According to a calculation of the electrons' pair interaction (RPA screening on LDA's bands), Y3Pd [Pnma, No. 62] has a screened Coulomb parameter N(E_F)⟨W⟩_FS of 0.43.
At the a calculation of the electrons' pair interaction (RPA screening on LDA's bands) level, LaPd3S4 [Pm-3n, No. 223] shows a screened Coulomb parameter N(E_F)⟨W⟩_FS of 0.37.